orthorhombic Gd3LaO4Br4 (Amm2); r2SCAN+rVV10; maximum spin moment within an atomic sphere: 6.85 Bohr magnetons